We ran LAK on r²SCAN geometries on Te-substituted GaN (P63mc, N-site dopant fraction 6.25%, dopant concentration 2.7×10²¹ cm⁻³) (periodic array of neutral dopants, at the undoped r2SCAN lattice, no spin-orbit coupling) (remark: not checked against measurements; its carriers are neither clearly free nor bound; the valence band edge is ill-defined) and found that its calculated mean energy of the impurity band in the gap (above the valence band edge) is 0.62 eV, its calculated bottom of the impurity band in the gap (above the valence band edge) is -0.14 eV, its calculated top of the impurity band in the gap (above the valence band edge) is 1.17 eV, its filling of the impurity band in the gap is 100 %, its share on Te of the impurity band in the gap is 39 % and its share on Te's neighbors of the impurity band in the gap is 16 %.
When 4H-SiC (P63mc) with Te on 2.78% of the Si sites (1.3×10²¹ cm⁻³) (periodic array of neutral dopants, site beside 4 C (quasi-cubic), at the undoped r2SCAN lattice, site symmetry m, no spin-orbit coupling) is calculated with LAK on r²SCAN geometries (remark: not checked against measurements; another form is close in energy, and other methods may prefer it), the calculated mean energy of the impurity band in the gap (above the valence band edge) is 2.09 eV, the calculated bottom of the impurity band in the gap (above the valence band edge) is 1.92 eV, the calculated top of the impurity band in the gap (above the valence band edge) is 2.30 eV, the filling of the impurity band in the gap is 100 %, the share on Te of the impurity band in the gap is 33 % and the share on Te's neighbors of the impurity band in the gap is 33 %.
We ran HSE06 on r²SCAN geometries on Sn-doped ZnO (P63mc, 2.08% of Zn sites substituted, 8.8×10²⁰ cm⁻³) (periodic array of neutral dopants, at the undoped r2SCAN lattice, no spin-orbit coupling) (remark: not checked against measurements) and found that its calculated mean energy of the impurity band in the gap (above the valence band edge) is 2.38 eV, its calculated bottom of the impurity band in the gap (above the valence band edge) is 1.90 eV, its calculated top of the impurity band in the gap (above the valence band edge) is 2.47 eV, its filling of the impurity band in the gap is 100 %, its share on Sn of the impurity band in the gap is 25 % and its share on Sn's neighbors of the impurity band in the gap is 41 %.
We ran LAK on r²SCAN geometries on the 4H polytype of SiC (P6₃mc) in which tin occupies 1.56% of the carbon sites (7.6×10²⁰ dopants per cm³) (periodic array of neutral dopants, site beside 4 Si (hexagonal), at the undoped r2SCAN lattice, site symmetry 3m, no spin-orbit coupling) (remark: not checked against measurements; another form is close in energy, and other methods may prefer it) and found that its calculated mean energy of the impurity band in the gap (above the valence band edge) is 0.87 eV, its calculated bottom of the impurity band in the gap (above the valence band edge) is 0.65 eV, its calculated top of the impurity band in the gap (above the valence band edge) is 1.16 eV, its filling of the impurity band in the gap is 100 %, its share on Sn of the impurity band in the gap is 34 % and its share on Sn's neighbors of the impurity band in the gap is 20 %.